First-principles data

1. triclinic CaGe$_{2}$O$_{5}$(100)/rhombohedral YOF(0001) interface: r2SCAN+rVV10 with HSE06 band edges valence-band edge of CaGe$_{2}$O$_{5}$ above that of YOF -0.663 eV, conduction-band edge of CaGe$_{2}$O$_{5}$ above that of YOF -2.65 eV
2. orthorhombic MoO$_{3}$(100)/monoclinic Cu$_{2}$SiSe$_{3}$(010) interface: r2SCAN+rVV10 with HSE06 band edges valence-band edge of MoO$_{3}$ above that of Cu$_{2}$SiSe$_{3}$ -2.49 eV, conduction-band edge of MoO$_{3}$ above that of Cu$_{2}$SiSe$_{3}$ -0.699 eV
3. F-43m AlSb(111)B on Fm-3m Li2O(111): r2SCAN+rVV10 with HSE06 band edges valence-band edge of AlSb above that of Li$_{2}$O 2.13 eV, conduction-band edge of AlSb above that of Li$_{2}$O -2.98 eV
4. hexagonal ZnO(10$\bar{1}$0)/monoclinic As$_{2}$Te$_{3}$(100) interface: r2SCAN+rVV10 with HSE06 band edges valence-band edge of ZnO above that of As$_{2}$Te$_{3}$ -1.51 eV, conduction-band edge of ZnO above that of As$_{2}$Te$_{3}$ 0.351 eV
5. orthorhombic Sr$_{3}$GeO(001)/monoclinic MgWO$_{4}$(110) interface, fit 2: r2SCAN+rVV10 with HSE06 band edges valence-band edge of Sr$_{3}$GeO above that of MgWO$_{4}$ 4.69 eV, conduction-band edge of Sr$_{3}$GeO above that of MgWO$_{4}$ 0.539 eV
6. monoclinic ZnWO$_{4}$(110)/α-AlAsO$_{4}$(01$\bar{1}$2) interface, fit 3: r2SCAN+rVV10 with HSE06 band edges valence-band edge of ZnWO$_{4}$ above that of AlAsO$_{4}$ 0.530 eV, conduction-band edge of ZnWO$_{4}$ above that of AlAsO$_{4}$ -1.35 eV
7. rhombohedral KPrS$_{2}$(10$\bar{1}$4)/cubic Si(110) interface, fit 2: r2SCAN+rVV10 with HSE06 band edges (remark: 4f levels left out) valence-band edge of KPrS$_{2}$ above that of Si -1.89 eV, conduction-band edge of KPrS$_{2}$ above that of Si 0.0696 eV
8. monoclinic ZrS$_{3}$(001)/cubic Ge(111) interface: r2SCAN+rVV10 with HSE06 band edges valence-band edge of ZrS$_{3}$ above that of Ge -0.839 eV, conduction-band edge of ZrS$_{3}$ above that of Ge 0.456 eV
9. Pm-3m Rb3AuO(110) on P63mc AlN(11-20): r2SCAN+rVV10 with HSE06 band edges valence-band edge of Rb$_{3}$AuO above that of AlN 4.03 eV, conduction-band edge of Rb$_{3}$AuO above that of AlN -0.644 eV
10. tetragonal Ca$_{2}$ZnN$_{2}$(001)/cubic Ge(100) interface: r2SCAN+rVV10 with HSE06 band edges valence-band edge of Ca$_{2}$ZnN$_{2}$ above that of Ge -0.546 eV, conduction-band edge of Ca$_{2}$ZnN$_{2}$ above that of Ge 0.382 eV
11. cubic NaBr(100)/orthorhombic SrSi$_{6}$N$_{8}$(100) interface: r2SCAN+rVV10 with HSE06 band edges valence-band edge of NaBr above that of SrSi$_{6}$N$_{8}$ -0.503 eV, conduction-band edge of NaBr above that of SrSi$_{6}$N$_{8}$ 0.393 eV
12. cubic Si(111)/InSe(0001) (P$\bar{6}$m2) interface, fit 2: r2SCAN+rVV10 with HSE06 band edges valence-band edge of Si above that of InSe -0.460 eV, conduction-band edge of Si above that of InSe -0.445 eV
13. zinc-blende BeTe(111)A/InSe(0001) (P6$_{3}$/mmc) interface, fit 2: r2SCAN+rVV10 with HSE06 band edges valence-band edge of BeTe above that of InSe 1.31 eV, conduction-band edge of BeTe above that of InSe 2.57 eV
14. monoclinic CaTiSiO$_{5}$(100)/cubic InP(111)B interface: r2SCAN+rVV10 with HSE06 band edges valence-band edge of CaTiSiO$_{5}$ above that of InP -3.86 eV, conduction-band edge of CaTiSiO$_{5}$ above that of InP -0.502 eV
15. rhombohedral Sb$_{2}$Te$_{3}$(0001)/cubic Mg$_{2}$Ge(111) interface: r2SCAN+rVV10 with HSE06 band edges valence-band edge of Sb$_{2}$Te$_{3}$ above that of Mg$_{2}$Ge -0.331 eV, conduction-band edge of Sb$_{2}$Te$_{3}$ above that of Mg$_{2}$Ge -0.540 eV
16. R-3m BaNiF6(10-10) on P41212 SiO2(001): r2SCAN+rVV10 with HSE06 band edges valence-band edge of BaNiF$_{6}$ above that of SiO$_{2}$ -1.45 eV, conduction-band edge of BaNiF$_{6}$ above that of SiO$_{2}$ -5.02 eV
17. cubic KBr(110)/zircon-type CaCrO$_{4}$(100) interface: r2SCAN+rVV10 with HSE06 band edges valence-band edge of KBr above that of CaCrO$_{4}$ 1.13 eV, conduction-band edge of KBr above that of CaCrO$_{4}$ 3.09 eV
18. R-3 MgTiO3(0001) on R-3 Y6WO12(10-11): r2SCAN+rVV10 with HSE06 band edges valence-band edge of MgTiO$_{3}$ above that of Y$_{6}$WO$_{12}$ -1.27 eV, conduction-band edge of MgTiO$_{3}$ above that of Y$_{6}$WO$_{12}$ -0.425 eV
19. orthorhombic CaTiO$_{3}$(010)/hexagonal ZnO(11$\bar{2}$0) interface: r2SCAN+rVV10 with HSE06 band edges valence-band edge of CaTiO$_{3}$ above that of ZnO -0.385 eV, conduction-band edge of CaTiO$_{3}$ above that of ZnO 1.02 eV
20. cubic PbSe(110)/orthorhombic InS(010) interface: r2SCAN+rVV10 with HSE06 band edges valence-band edge of PbSe above that of InS 0.992 eV, conduction-band edge of PbSe above that of InS -0.585 eV
21. monoclinic La$_{2}$Si$_{2}$O$_{7}$(001)/tetragonal AgGaSe$_{2}$(110) interface: r2SCAN+rVV10 with HSE06 band edges valence-band edge of La$_{2}$Si$_{2}$O$_{7}$ above that of AgGaSe$_{2}$ -2.67 eV, conduction-band edge of La$_{2}$Si$_{2}$O$_{7}$ above that of AgGaSe$_{2}$ 2.89 eV
22. F-43m GaSb(110) on P63/mmc BaAgSb(10-10): r2SCAN+rVV10 with HSE06 band edges valence-band edge of GaSb above that of BaAgSb -0.515 eV, conduction-band edge of GaSb above that of BaAgSb -0.255 eV
23. tetragonal CdZnTe$_{2}$(100) [zincblende (110)]/rhombohedral Sb$_{2}$Te$_{3}$(0001) interface: r2SCAN+rVV10 with HSE06 band edges valence-band edge of CdZnTe$_{2}$ above that of Sb$_{2}$Te$_{3}$ -0.318 eV, conduction-band edge of CdZnTe$_{2}$ above that of Sb$_{2}$Te$_{3}$ 0.999 eV
24. orthorhombic Sr$_{2}$SnS$_{4}$(100)/cubic PbS(110) interface: r2SCAN+rVV10 with HSE06 band edges valence-band edge of Sr$_{2}$SnS$_{4}$ above that of PbS -1.96 eV, conduction-band edge of Sr$_{2}$SnS$_{4}$ above that of PbS 1.19 eV